Computed values

## 4H-SiC, complex formed by a substitutional Mg impurity at the Si site and a substitutional Mg impurity at the Si site, 4H polytype, charge -1, spin 3/2, on the hexagonal site of Si and the quasi-cubic site of Si, about C1 symmetry, nucleus: C with 2 Si at 1.80 Å and 2 Mg at 2.07 to 2.09 Å, with the most spin
HSE06 results
isotropic ¹³C hyperfine coupling a: 16.0 MHz
axial ¹³C hyperfine coupling b (A∥ = a + 2b): 17.8 MHz
net spin on the atom (in its Voronoi cell): 0.642 electrons
net s spin on the atom (in its PAW sphere): 0.018 electrons
net p spin on the atom (in its PAW sphere): 0.341 electrons

## diamond (C), Si–vacancy pair, charge -1, spin 1/2, about C2h symmetry, nucleus: C with 4 C at 1.52 to 1.56 Å, 1.52 Å from the atom with the most spin, mean of 4 alike
DD-PBE0 on HSE06 geometries results
isotropic ¹³C hyperfine coupling a: -4.56 MHz
axial ¹³C hyperfine coupling b (A∥ = a + 2b): 1.95 MHz
net spin on the atom (in its Voronoi cell): 0.009 electrons